DFT results

| Crystal | Space group | Functional | Density of states N(E) averaged over approximately E_F ± 0.2 eV [states/eV per atom] | Fermi-surface average of v_F [10⁵ m/s] |
|---|---|---|---|---|
| InCu | P63/mmc | BEEF-vdW | 0.450 | 10.48 |